| Compound | Symmetry | Case | Theory | Remark | Result | lab value |
|---|---|---|---|---|---|---|
| Sr<sub>2</sub>ScZrO<sub>6</sub> | #14 | - | HISS | - | electronic DOS in a window of about ±0.4 eV centered on the Fermi energy 0.656 states/eV per atom | - |
| AuCu<sub>2</sub>InS<sub>4</sub> | #121 | neutral Cu vacancy (VCu), relative to the pure elements, supercell of 32 atoms | r2SCAN+SOC | - | defect formation enthalpy ΔH<sub>f</sub> 1.67 eV | - |
| Nb<sub>5</sub>MoN<sub>6</sub> | #162 | - | HSE06 hybrid DFT | - | atomic volume 10.5 Å³ per atom | - |
| U<sub>3</sub>RuRh<sub>2</sub>Sn<sub>3</sub> | #174 | - | PET-OMat-S (machine-learned potential) | - | atomic volume 21.0 Å³ per atom | - |
| Au<sub>3</sub>InSbBi | #11 | neutral Sb vacancy (VSb), 24-atom simulation cell | rev-vdW-DF2 | - | electronic DOS in a window of about ±0.4 eV centered on the Fermi energy 0.426 states/eV per atom | - |
| HoAu2In | Fm-3m | - | DFT (PBEsol) | - | lattice constant a 6.895 Å; volumetric mass density 13.65 g cm⁻³; average nearest-neighbor distance 2.986 Å; shortest interatomic distance d<sub>min</sub> 2.986 Å | a = 6.87 Å (Heusler type, 298 K, cubic cell doubled relative to CsCl cell) |
| Zn<sub>3</sub>S<sub>2</sub>Se (10-10) | #157 | 17.3 Å thick film | HSE06 hybrid DFT | - | ionization potential 6.56 eV | - |
| PtCuZn<sub>3</sub> (001) | #15 | 6.5 Å thick film | r2SCAN+SOC | - | work function 4.69 eV | - |
| PbTe<sub>3</sub> (100) | #129 | 8.9 Å thick film | r2SCAN meta-GGA | - | work function 4.54 eV | - |
| LaNiAu<sub>2</sub> | #63 | - | PET-OMat-S (machine-learned potential) | - | minimum optical phonon frequency ω<sub>min</sub> at the Γ point (imaginary modes negative) 55.63 cm-1 | - |
| TaPtAl | #216 | neutral Al-on-Pt antisite defect (AlPt), 24-atom simulation cell | optB88-vdW+SOC | doubtful | net magnetic moment of the simulation cell (spin only) 0.108 μ_B; largest local spin magnetic moment μ<sub>spin</sub> 0.012 μ_B | - |
| Au<sub>12</sub>CuIn<sub>3</sub> | #123 | neutral In-on-Au antisite defect (InAu) (site 1 of 5), relative to the pure elements, supercell of 32 atoms | WC | doubtful: it includes the strain energy of another functional's geometry | defect formation enthalpy ΔH<sub>f</sub> -0.35 eV | - |